Simulation summary

Ti₄AlN₄ [I4/m, no. 87] by r²SCAN+rVV10 -> density of states within about 0.2 eV of the Fermi level 0.421 states/eV per atom
CdZn₅ [P6̄2m, no. 189] by r2SCAN -> volume 15.6 Å³/atom